Simulation summary

1. BaCuIn$_3$ (space group No. 107): r2SCAN superconducting critical temperature T$_c$ at μ* = 0.10 0.33 K, superconducting critical temperature T$_c$ at μ* = 0.16 0.00 K
2. NbRh$_3$ (space group No. 221): r2SCAN superconducting critical temperature T$_c$ at μ* = 0.10 0.00 K, superconducting critical temperature T$_c$ at μ* = 0.16 0.00 K
3. CaGe$_3$ (space group No. 139): r2SCAN superconducting critical temperature T$_c$ at μ* = 0.10 8.5 K, superconducting critical temperature T$_c$ at μ* = 0.16 5.7 K
4. ZrSnTe (space group P4/nmm): PBEsol + spin-orbit coupling superconducting critical temperature T$_c$ at μ* = 0.10 0.00 K, superconducting critical temperature T$_c$ at μ* = 0.16 0.00 K
5. Ca$_3$Mg$_4$In$_4$ (space group No. 71): r2SCAN superconducting critical temperature T$_c$ at μ* = 0.10 0.50 K, superconducting critical temperature T$_c$ at μ* = 0.16 0.00 K
6. Cu3Au-type MgPt$_3$: PBEsol + spin-orbit coupling superconducting critical temperature T$_c$ at μ* = 0.10 1.7 K, superconducting critical temperature T$_c$ at μ* = 0.16 0.49 K
7. Sc$_2$In$_2$N (space group No. 166): r2SCAN superconducting critical temperature T$_c$ at μ* = 0.10 1.5 K, superconducting critical temperature T$_c$ at μ* = 0.16 0.37 K
8. YNiSi$_3$ (space group No. 65): r2SCAN superconducting critical temperature T$_c$ at μ* = 0.10 2.2 K, superconducting critical temperature T$_c$ at μ* = 0.16 0.62 K
9. CaNiSi$_2$ (space group No. 63): r2SCAN superconducting critical temperature T$_c$ at μ* = 0.10 1.1 K, superconducting critical temperature T$_c$ at μ* = 0.16 0.17 K
10. breithauptite (nickel antimonide) (space group No. 194): PBEsol + spin-orbit coupling superconducting critical temperature T$_c$ at μ* = 0.10 0.00 K, superconducting critical temperature T$_c$ at μ* = 0.16 0.00 K
11. Nb$_3$Rh (space group No. 223): r2SCAN superconducting critical temperature T$_c$ at μ* = 0.10 1.1 K, superconducting critical temperature T$_c$ at μ* = 0.16 0.20 K
12. Ba3Ir4Sn4 (space group I-43m): PBEsol + spin-orbit coupling superconducting critical temperature T$_c$ at μ* = 0.10 0.65 K, superconducting critical temperature T$_c$ at μ* = 0.16 0.11 K
13. Lu$_4$Ir$_7$Ge$_6$ (space group No. 229): r2SCAN superconducting critical temperature T$_c$ at μ* = 0.10 0.00 K, superconducting critical temperature T$_c$ at μ* = 0.16 0.00 K
14. Ni$_2$AuGe$_4$ (space group No. 166): PBEsol + spin-orbit coupling superconducting critical temperature T$_c$ at μ* = 0.10 0.42 K, superconducting critical temperature T$_c$ at μ* = 0.16 0.00 K
15. SrMg$_2$Pt (space group No. 63): r2SCAN superconducting critical temperature T$_c$ at μ* = 0.10 0.32 K, superconducting critical temperature T$_c$ at μ* = 0.16 0.00 K
16. Zr$_{10}$Ga$_6$N (space group No. 162): r2SCAN superconducting critical temperature T$_c$ at μ* = 0.10 8.3 K, superconducting critical temperature T$_c$ at μ* = 0.16 5.2 K
17. ScRhIrSi2 (space group I-4m2): PBEsol + spin-orbit coupling superconducting critical temperature T$_c$ at μ* = 0.10 0.19 K, superconducting critical temperature T$_c$ at μ* = 0.16 0.00 K
18. C15 CaAl$_2$: r2SCAN superconducting critical temperature T$_c$ at μ* = 0.10 0.35 K, superconducting critical temperature T$_c$ at μ* = 0.16 0.00 K
19. aluminum diboride (AlB$_2$) (space group No. 191): r2SCAN superconducting critical temperature T$_c$ at μ* = 0.10 5.0 K, superconducting critical temperature T$_c$ at μ* = 0.16 1.3 K
20. Zr$_5$Ge$_3$N (space group No. 193): r2SCAN superconducting critical temperature T$_c$ at μ* = 0.10 0.78 K, superconducting critical temperature T$_c$ at μ* = 0.16 0.11 K
21. WAl5 (space group P6322): PBEsol + spin-orbit coupling superconducting critical temperature T$_c$ at μ* = 0.10 0.00 K, superconducting critical temperature T$_c$ at μ* = 0.16 0.00 K
22. Mg$_2$Ni$_3$Al (space group No. 166): r2SCAN superconducting critical temperature T$_c$ at μ* = 0.10 0.00 K, superconducting critical temperature T$_c$ at μ* = 0.16 0.00 K
23. Y$_3$As$_2$S (space group No. 71): r2SCAN superconducting critical temperature T$_c$ at μ* = 0.10 0.00 K, superconducting critical temperature T$_c$ at μ* = 0.16 0.00 K
24. La2Ru2Ga2C (space group C2/m): r2SCAN superconducting critical temperature T$_c$ at μ* = 0.10 1.0 K, superconducting critical temperature T$_c$ at μ* = 0.16 0.25 K